Simulation summary

At the CAM-B3LYP level, CuCoRhF$_6$ (P312, No. 149) (moments aligned in the same direction) shows a largest spin moment on one atom of 2.766 μB.
At the r2SCAN-L level, BaCaMnO$_4$ (I4mm, No. 107) (+0.5% axial strain in the [001] direction) shows a largest spin moment on one atom of 2.574 μB.